Calculations on ordered Y2Hf0.5Zr0.5SiO7 (space group Cm) with LDA yield an energy of mixing from Y2HfSiO7 and Y2ZrSiO7 in the Cm structure of 0.118 meV/atom.